At the r2SCAN on r2SCAN+rVV10 geometries level, a C atom (bonded to H and C, and to 3 Mo of the surface; one of 2 alike) of intact adsorbed C2H2 on bare Mo(110) (coverage 0.89 per nm²) shows an atoms-in-molecules (AIM) charge on C in the ground state of -0.65 e, a Bader charge of C with the core hole (hole charge included) of -1.37 e and a screening electrons gained by the adsorbate with the core hole (Bader count, which overstates charge transfer) of 0.91.
At the r2SCAN on r2SCAN+rVV10 geometries level, a C atom (bonded to H, 2 C and Pt; one of 3 alike) of intact adsorbed Pt(MeCp)Me3 on F-terminated amorphous Al2O3 (7.2 F nm⁻²) (surface coverage 0.90 nm⁻²) (remark: one small patch, and a learned potential made the glass; the surface is metastable, as it has a lower form) shows an atoms-in-molecules (AIM) charge on C in the ground state of -0.20 e, a Bader charge of C with the core hole (hole charge included) of -1.24 e, a screening electrons gained by the adsorbate with the core hole (Bader count, which overstates charge transfer) of 0.07 and a full span of initial-state C 1s XPS shifts within the set of like atoms (highest − lowest) of 0.21 eV.
At the r2SCAN on r2SCAN+rVV10 geometries level, a C atom (in CHO2; bonded to H and 2 O) of the adsorbed product of the step OH* + HCOOH → O2CH* + H2O on hydroxylated anatase TiO2(001), with 4.7 terminal OH per nm² (coverage 0.78 per nm²) (remark: the real surface's full reconstruction is left out; the product may have lower forms; less sure, as electrons probably drifted into a level that the hole pulls down) shows a Bader charge of C with the core hole (hole charge included) of 0.51 e and a screening electrons gained by the adsorbate with the core hole (Bader count, which overstates charge transfer) of 0.32.
At the r2SCAN on r2SCAN+rVV10 geometries level, a C atom (in a molecule with no bond to the surface; bonded to 2 H, O and C; one of 2 alike) of intact adsorbed ethylene glycol on low-cristobalite SiO2 (101) facet terminated by single silanols at 4.9/nm² (surface coverage 0.61 nm⁻²) shows an atoms-in-molecules (AIM) charge on C in the ground state of 0.52 e, a Bader charge of C with the core hole (hole charge included) of -0.57 e, a screening electrons gained by the adsorbate with the core hole (Bader count, which overstates charge transfer) of 0.09 and a full span of initial-state C 1s XPS shifts within the set of like atoms (highest − lowest) of 0.14 eV.
According to r2SCAN on r2SCAN+rVV10 geometries, a C atom (in C2F3O2; bonded to 2 O and C) of reacted CF3COOH (split into C2F3O2 (on Zr) and H (on O)) on bare monoclinic ZrO2(-111) (coverage 0.75 per nm²) (remark: other products may be lower) has an atoms-in-molecules (AIM) charge on C in the ground state of 1.78 e.
According to r2SCAN on r2SCAN+rVV10 geometries, a C atom (bonded to 3 H and N; one of 3 alike) of intact adsorbed AlH3(NMe3) on bare Rh(111) (coverage 1.01 per nm²) (remark: partly dissociated, with a bond stretched by over 18%) has an atoms-in-molecules (AIM) charge on C in the ground state of 0.22 e.
At the r2SCAN on r2SCAN+rVV10 geometries level, a C atom (bonded to 3 H and O) of intact adsorbed MeOH on bare In0.5Ga0.5As(110) (coverage 0.69 per nm²) (remark: the alloy is an ordered stand-in; less sure, as electrons probably drifted into a level that the hole pulls down) shows a Bader charge of C with the core hole (hole charge included) of -0.62 e and a screening electrons gained by the adsorbate with the core hole (Bader count, which overstates charge transfer) of 0.22.
At the r²SCAN level, C trapped at a vacancy of Ru in RuTi (Pm-3m) (C next to 1 Ru and 4 Ti) shows a partial charge on carbon from Bader analysis of -1.52 e and a Bader atomic volume of carbon of 11.9 Å3.
At the r2SCAN on r2SCAN+rVV10 geometries level, a C atom (in C3H7O; bonded to 3 H and C; one of 2 alike) of reacted iPrOH (split into C3H7O (on Ta) and H (on Ta)) on bare (110)-oriented tantalum surface (surface coverage 0.81 nm⁻²) (remark: other products may be lower) shows an atoms-in-molecules (AIM) charge on C in the ground state of 0.01 e, a Bader charge of C with the core hole (hole charge included) of -1.15 e and a screening electrons gained by the adsorbate with the core hole (Bader count, which overstates charge transfer) of 0.34.
According to r2SCAN on r2SCAN+rVV10 geometries, a C atom (in a molecule with no bond to the surface; bonded to 2 H and 2 C; 1.5 Å above the adsorbate-free surface's top heavy atom) of intact adsorbed Ru(EtCp)2 on amorphous Si3N4 with 4.3 NH2 and 4.3 NH per nm² (coverage 0.86 per nm²) (remark: one small patch, and a learned potential made the glass; the surface is metastable, as it has a lower form) has an atoms-in-molecules (AIM) charge on C in the ground state of 0.02 e, a Bader charge of C with the core hole (hole charge included) of -1.10 e and a screening electrons gained by the adsorbate with the core hole (Bader count, which overstates charge transfer) of 0.07.
According to r²SCAN, C bound to the Al vacancy in AlMo3 (No. 223) (C adjacent to 6 Mo) has a partial charge on carbon from Bader analysis of -1.21 e and a Bader atomic volume of carbon of 11.8 Å3.
At the r²SCAN level, interstitial Fe in 4H-carborundum (4H polytype, charge -2, atom: C with 4 Si at 1.78 to 1.95 Å and 1 Fe at 2.03 Å, 2.0 Å from the defect) shows a QTAIM atomic charge of C in the ground state of -2.69 e and a shift in the QTAIM atomic charge of C from its value in the defect-free crystal of 0.04 e.
At the r2SCAN on r2SCAN+rVV10 geometries level, a C atom (bonded to 3 H, and to 2 Co of the surface) of intact adsorbed AlMe2Cl on bare (0001)-oriented cobalt surface (surface coverage 1.19 nm⁻²) (remark: partly dissociated, with a bond stretched by over 18%; at best metastable, as a reacted form is lower) shows an atoms-in-molecules (AIM) charge on C in the ground state of -0.47 e, a Bader charge of C with the core hole (hole charge included) of -1.24 e and a screening electrons gained by the adsorbate with the core hole (Bader count, which overstates charge transfer) of 0.70.
According to r2SCAN on r2SCAN+rVV10 geometries, a C atom (in C6O6W; bonded to O and W; C-O 1.15 Å, C-W 2.05 Å; one of 4 alike) of reacted W(CO)6 (turned into C6H2NO6W (with NH2 from the slab, on Hf)) on aminated m-HfO2(001) with 3.8 bridging NH2/nm² and 3.8 bridging OH/nm² (surface coverage 0.95 nm⁻²) (remark: the surface is metastable, as it has a lower form; other products may be lower) has an atoms-in-molecules (AIM) charge on C in the ground state of 0.85 e, a Bader charge of C with the core hole (hole charge included) of 0.30 e, a screening electrons gained by the adsorbate with the core hole (Bader count, which overstates charge transfer) of 0.16 and a full span of initial-state C 1s XPS shifts within the set of like atoms (highest − lowest) of 0.11 eV.
According to r2SCAN on r2SCAN+rVV10 geometries, a C atom (bonded to H and 2 O) of intact adsorbed HCOOH on hydroxylated (010) face of beta-Ga2O3 bearing 5.8 terminal and 5.8 bridging OH groups per square nanometer (surface coverage 0.73 nm⁻²) (remark: partly dissociated, with a bond stretched by over 18%; at best metastable, as a reacted form is lower; less sure, as electrons probably drifted into a level that the hole pulls down) has a Bader charge of C with the core hole (hole charge included) of 0.48 e and a screening electrons gained by the adsorbate with the core hole (Bader count, which overstates charge transfer) of 0.33.
According to r2SCAN on r2SCAN+rVV10 geometries, a C atom (bonded to 3 H and C; one of 2 alike) of intact adsorbed SiH3(NEt2) on bare (111)-oriented copper surface (surface coverage 1.14 nm⁻²) has an atoms-in-molecules (AIM) charge on C in the ground state of -0.01 e and a full span of initial-state C 1s XPS shifts within the set of like atoms (highest − lowest) of 0.08 eV.